Calculated properties

the Sr-Ga compound SrGa (space group R-3m) was studied in r2SCAN+rVV10, where its heat of formation equals -0.48 eV/atom.